Boltzmann equation in PET-MAD, on a structure that the potential relaxed and DFT didn't run on orthorhombic LaYO3 (Pnma), temperature: 200 finished: average lattice thermal conductivity at 200 K from the Boltzmann transport equation with a machine-learned potential = 1.93 W/mK, maximum directional lattice thermal conductivity κ_lat at T = 200 K (BTE with MLIP force constants) = 2.00 W/mK, lattice thermal conductivity along the least conductive direction at 200 K (BTE, machine-learned potential) = 1.82 W/mK, max/min LTC anisotropy at 200 K (MLIP-BTE) = 1.10, mean lattice contribution to the thermal conductivity at 200 K with all elements monoisotopic (Boltzmann equation, machine-learnt potential) = 1.93 W/mK, mean relative phonon linewidth at 200 K (BTE, machine-learning potential) = 6.6 %
Boltzmann equation in PET-MAD, on a structure that the potential relaxed and DFT didn't run on monoclinic Tl2TeSe4 (C2/m, monoclinic), temperature: 200 finished: average lattice thermal conductivity at 200 K from the Boltzmann transport equation with a machine-learned potential = 0.54 W/mK, maximum directional lattice thermal conductivity κ_lat at T = 200 K (BTE with MLIP force constants) = 0.68 W/mK, lattice thermal conductivity along the least conductive direction at 200 K (BTE, machine-learned potential) = 0.39 W/mK, max/min LTC anisotropy at 200 K (MLIP-BTE) = 1.75, mean lattice contribution to the thermal conductivity at 200 K with all elements monoisotopic (Boltzmann equation, machine-learnt potential) = 0.55 W/mK, mean relative phonon linewidth at 200 K (BTE, machine-learning potential) = 5.6 %
Boltzmann equation in PET-MAD, on a structure that the potential relaxed and DFT didn't run on orthorhombic Cs2Te3 (Cmc21, orthorhombic), temperature: 200 finished: average lattice thermal conductivity at 200 K from the Boltzmann transport equation with a machine-learned potential = 0.44 W/mK, maximum directional lattice thermal conductivity κ_lat at T = 200 K (BTE with MLIP force constants) = 0.51 W/mK, lattice thermal conductivity along the least conductive direction at 200 K (BTE, machine-learned potential) = 0.39 W/mK, max/min LTC anisotropy at 200 K (MLIP-BTE) = 1.32, mean lattice contribution to the thermal conductivity at 200 K with all elements monoisotopic (Boltzmann equation, machine-learnt potential) = 0.44 W/mK, mean relative phonon linewidth at 200 K (BTE, machine-learning potential) = 3.3 %